First-principles data

In₄TeSe₂S (P3m1), P3m1 chemical order, 25% hetero-pairs
functional: PBE+D3
remark: doubtful: it includes the strain energy of another functional's geometry
E_rel (reference: P3m1 ordering, 0% unlike pairs): -0.582 meV per atom

TiSnSe₄ (P3m1), P3m1 chemical order, 50% hetero-pairs
functional: DFT (LDA)
remark: doubtful: it includes the strain energy of another functional's geometry
E_rel (reference: P3m1 ordering, 0% unlike pairs): 22.15 meV per atom